crystal & symmetry & system & method & remark & result & measured \\
\hline
GeSiO4 & Cmmm & at 16 GPa & DFT-PBEsol & - & lowest ω_opt(Γ) (< 0 if imaginary) 155.9 cm-1; direction-averaged lattice contribution to the thermal conductivity at 300 K 72.04 W/mK; orientation-averaged phonon thermal conductivity at 300 K for isotopically pure material 76.87 W/mK & - \\
CuScAl₄O₈ & R3m & - & DFT-HSE06 & - & calculated VBM–CBM gap 2.89 eV & - \\
Cs2Hg3Hf2S8 & P-1 & - & MACE-MPA-0 (machine-learned potential) & - & average volume per atom 32.2 A^3/atom & - \\
zinc-blende HgTe & - & -1% [111] uniaxial strain & DFT-r2SCAN & - & energy relative to the unstrained structure 0.522 meV/atom; uniaxial normal stress (compression negative) -0.489 GPa & - \\
In₄AlN₃Sb₂ & Cm & - & DFT-HSE06 & - & electronic DOS in a window of about ±0.4 eV centered on the Fermi energy 0.170 states/eV per atom & - \\
YScCu2Ga2 & P-3m1 & at 9 GPa & DFT-r2SCAN & without LO-TO splitting & ω_max(Γ) 272 cm-1 & - \\
YRhAl₅ & P4/mmm & - & DFT-r2SCAN & - & ρ(300 K) 11.3 μΩ-cm & - \\
Ba2Ge3Si & P-6m2 & - & HISS+SOC & - & average volume per atom 27.1 A^3/atom & - \\
La5YAu4Li2 & I4mm & - & DFT-r2SCAN & without LO-TO splitting & ω_max(Γ) 289 cm-1 & - \\
La3NiAg2 & P4/mmm & - & MACE-MPA-0 (machine-learned potential) & without LO-TO splitting & ω_max(Γ) 94 cm-1 & - \\
PtSSe & R3̄m & sheared by +5.4% between the [11̄00] and [0001] axes & r2SCAN+D3(BJ) & without LO-TO splitting & ω_max(Γ) 337 cm-1 & - \\
Mg₄AuCu₃ & P4/mmm & - & DFT (LDA) & - & average volume per atom 15.1 A^3/atom & - \\
PdSe₂I₆ & P1̄ & external pressure of 4 GPa & r2SCAN+D3(BJ) & without LO-TO splitting & ω_max(Γ) 243 cm-1 & - \\
Ag₃CuIn₂ & Pm & sheared by +2.25% between the [001] and [010] axes & PBEsol+D3(BJ) & - & electronic DOS in a window of about ±0.2 eV centered on the Fermi energy 0.271 states/eV per atom & - \\
hexagonal perovskite Ba₅Ta₄O₁₅ & - & - & DFT-r2SCAN & - & static dielectric constant ε0 38.8 & static permittivity 30 (ceramic, microwave frequency) \\
TiMoNiAu & P4mm & - & r2SCAN-L & - & electronic DOS in a window of about ±0.2 eV centered on the Fermi energy 1.264 states/eV per atom; ⟨vF⟩ 1.779 10⁵ m/s & - \\
LiAuCl₂ & I4̄2d & constrained to the LiAgCl₂ lattice & DFT-HSE06 & - & calculated VBM–CBM gap 2.53 eV & - \\
NbMoSeTe₃ & P3m1 & - & optB86b-vdW & - & calculated VBM–CBM gap 0.00 eV & - \\
PbHg₄Se₂Te₃ & I4̄m2 & - & DFT-r2SCAN & doubtful: the gap is so narrow that the bands may be inverted & electron effective mass m* 0.08 m_e & - \\
Ca₂Co₂CSi & C2/m & - & DFT-r2SCAN & - & average volume per atom 16.9 A^3/atom & - \\
Ca₄Ta₂O₉ & P6₃/m & - & DFT-PBEsol & - & calculated Eg^dir 4.650 eV & - \\
Ca₂La₂AlGa₃Si₄ & Cm & - & DFT-PBEsol & - & ΔEf -0.58 eV atom⁻¹ & - \\
Li₃N & Pm3̄m & +3% [001] uniaxial strain & DFT-HSE06 & - & calculated VBM–CBM gap 1.63 eV & unstrained Li3N (P6/mmm): band gap 2.2 eV (300 K) \\
NbOsSb & F4̄3m & - & TPSSh & - & average volume per atom 19.7 A^3/atom & - \\